compound; symmetry; method; DOS at the Fermi level [per eV per atom]
Mn₂Np; Fd-3m, #227; r2SCAN; 1.01
Pt₂Ca₈Si; Cm, #8; r2SCAN; 0.47
B19 AuTi martensite; -; r2SCAN; 0.77
AlPtRuSc; F-43m, #216; r2SCAN; 0.081
TiPd8Ge2; C2/m; r2SCAN; 0.34
Mn₅Ta₄Hf; P4/mmm, #123; r2SCAN; 0.40
Ni₃V₃Nb₆C₂; Imm2, #44; r2SCAN; 0.60
MnPt6Ge; P4/mmm; r2SCAN; 0.67